compound & case & functional & remark & result \\
\hline
bare Si(100) in the p(2×2) buckled-dimer reconstruction & Cl atom (bonded to Ta; Cl-Ta 2.30 Å) of intact adsorbed TaCl5, adsorbed at an areal density of 0.85/nm² & r2SCAN on r2SCAN+rVV10 geometries & partly dissociated, with a bond stretched by over 18%; at best metastable, as a reacted form is lower; less sure, as electrons probably drifted into a level that the hole pulls down; a charge-transfer final state, so the main line may lie higher & Bader charge of Cl with the core hole (hole charge included) 0.09 e; gain in QTAIM electron population of the adsorbate due to the core hole (exaggerates the charge transfer) 0.57 \\
Mo(110), with half a layer of O in threefold hollows (2×1) & Cl atom (bonded to 3 Mo of the surface) of reacted BCl3 (split into BCl2 (on Mo and O) and Cl (on Mo)), coverage 0.89 per nm² & r2SCAN on r2SCAN+rVV10 geometries & other products may be lower & ground-state QTAIM charge of Cl -0.55 e; Bader charge of Cl with the core hole (hole charge included) -0.04 e; gain in QTAIM electron population of the adsorbate due to the core hole (exaggerates the charge transfer) 0.50 \\
clean Ru(0001) & Cl atom (bonded to Si, and to Ru of the surface; one of 3 alike) of intact adsorbed SiHCl3, adsorbed at an areal density of 0.99/nm² & r2SCAN on r2SCAN+rVV10 geometries & at best metastable, as a reacted form is lower & ground-state QTAIM charge of Cl -0.74 e; Bader charge of Cl with the core hole (hole charge included) -0.15 e; gain in QTAIM electron population of the adsorbate due to the core hole (exaggerates the charge transfer) 0.54 \\
(101) surface of α-cristobalite SiO$_{2}$ with a single-silanol density of 4.9 nm⁻² & Cl atom (in ClF2; bonded to 2 F, and to O of the surface) of reacted ClF3 (split into ClF2HO (with OH from the slab, with no bond to the surface) and F (on Si)), adsorbed at an areal density of 0.61/nm² & r2SCAN on r2SCAN+rVV10 geometries & other products may be lower; less sure, as electrons probably drifted into a level that the hole pulls down & Bader charge of Cl with the core hole (hole charge included) 1.21 e; gain in QTAIM electron population of the adsorbate due to the core hole (exaggerates the charge transfer) 0.48 \\
amorphous Al2O3 with 7.2 F per nm² & Cl atom (bonded to Ta, and to Al of the surface; Cl-Ta 2.72 Å, Cl-surface Al 2.31 Å) of intact adsorbed TaCl5, coverage 0.90 per nm² & r2SCAN on r2SCAN+rVV10 geometries & one small patch, and a learned potential made the glass; the surface is metastable, as it has a lower form; a bond of the surface opens & ground-state QTAIM charge of Cl -0.76 e; Bader charge of Cl with the core hole (hole charge included) -0.02 e; gain in QTAIM electron population of the adsorbate due to the core hole (exaggerates the charge transfer) 0.13 \\
amorphous InGaZnO4 with 6.9 OH per nm² & Cl atom (in Cl3Ti; bonded to Ti; one of 2 alike) of the adsorbed product of the step O-H* + TiCl4 → O-TiCl3* + HCl, coverage 0.86 per nm² & r2SCAN on r2SCAN+rVV10 geometries & one small patch, and a learned potential made the glass; the surface is metastable, as it has a lower form; the product may have lower forms & ground-state QTAIM charge of Cl -0.56 e; Bader charge of Cl with the core hole (hole charge included) 0.10 e; gain in QTAIM electron population of the adsorbate due to the core hole (exaggerates the charge transfer) 0.27; initial-state Cl 2p3/2 CLS range over like atoms (max − min) 0.31 eV \\
clean Ir(111) & Cl atom (in Cl3MoO; bonded to Mo) of reacted MoOCl4 (split into Cl3MoO (on Ir) and Cl (on Ir)), adsorbed at an areal density of 0.98/nm² & r2SCAN on r2SCAN+rVV10 geometries & other products may be lower; a charge-transfer final state, so the main line may lie higher & Bader charge of Cl with the core hole (hole charge included) 0.04 e; gain in QTAIM electron population of the adsorbate due to the core hole (exaggerates the charge transfer) 0.82 \\
hydroxylated monoclinic HfO2(-111), with 2.3 terminal OH and 2.3 bridging OH per nm² & Cl atom (in Cl5Si2; bonded to Si, and to Hf of the surface; one of 2 alike) of reacted Si2Cl6 (split into Cl5Si2 (on Hf and O) and Cl (on Hf)), coverage 0.76 per nm² & r2SCAN on r2SCAN+rVV10 geometries & other products may be lower & ground-state QTAIM charge of Cl -0.72 e; Bader charge of Cl with the core hole (hole charge included) -0.01 e; gain in QTAIM electron population of the adsorbate due to the core hole (exaggerates the charge transfer) 0.18; initial-state Cl 2p3/2 CLS range over like atoms (max − min) 0.08 eV \\
β-Si$_{3}$N$_{4}$(0001) termination carrying 6.0 NH$_{2}$ + 6.0 NH per nm² & Cl atom (in Cl2H2NZr; bonded to Zr; accepting an H bond from N; Cl-Zr 2.52 Å) of the adsorbed product of the step N-ZrCl3* + NH3 → N-ZrCl2(NH2)* + HCl (earlier: ZrCl4 binds at N-H and loses Cl as HCl), adsorbed at an areal density of 0.67/nm² & r2SCAN on r2SCAN+rVV10 geometries & the product may have lower forms & ground-state QTAIM charge of Cl -0.73 e; Bader charge of Cl with the core hole (hole charge included) 0.03 e; gain in QTAIM electron population of the adsorbate due to the core hole (exaggerates the charge transfer) 0.21 \\
NiSi(010) (clean surface, Pnma indexing, b = shortest axis) & Cl atom (bonded to Mo, and to Si of the surface; one of 2 alike) of intact adsorbed MoOCl4, adsorbed at an areal density of 0.89/nm² & r2SCAN on r2SCAN+rVV10 geometries & the thin slab distorts; the surface is metastable, as it has a lower form; at best metastable, as a reacted form is lower & ground-state QTAIM charge of Cl -0.70 e; Bader charge of Cl with the core hole (hole charge included) -0.07 e; gain in QTAIM electron population of the adsorbate due to the core hole (exaggerates the charge transfer) 0.57; initial-state Cl 2p3/2 CLS range over like atoms (max − min) 0.17 eV \\